Calculated properties

DFT (LDA) run on monoclinic BiTeSe₄ (P2/m, #10) finished: lowest optical phonon at the zone centre (negative if imaginary) = 47.65 cm⁻¹
EAM (force field) run on tetragonal Al₂Pt₅Mg (I4/mmm, #139) (remark: doubtful: it relaxed to a cell whose proportions differ from the given one's by over 8%) finished: lowest optical phonon at the zone centre (negative if imaginary) = 65.59 cm⁻¹
CHGNet 0.3.0 (machine-learned potential) run on Ti2NbVO8 (Imm2) finished: lowest optical phonon at the zone centre (negative if imaginary) = -83.67 cm⁻¹
DFT (PBEsol) run on orthorhombic AlCsH₂ (Cmcm, #63) finished: lowest optical phonon at the zone centre (negative if imaginary) = 52.95 cm⁻¹
DFT (PBEsol) run on tetragonal Zn₈Pd (I4/mmm, #139) finished: lowest optical phonon at the zone centre (negative if imaginary) = 98.46 cm⁻¹
DFT (PBEsol) run on BaAs2P (C2/m) finished: lowest optical phonon at the zone centre (negative if imaginary) = 52.71 cm⁻¹
PET-MAD-S 1.6 (machine-learned potential) run on tetragonal Sn₂InSe₄ (I4̄2d, #122) finished: lowest optical phonon at the zone centre (negative if imaginary) = 31.47 cm⁻¹
MACE-MPA-0 (machine-learned potential) run on tetragonal Ni₆Fe (I4/mmm, #139) finished: lowest optical phonon at the zone centre (negative if imaginary) = 95.74 cm⁻¹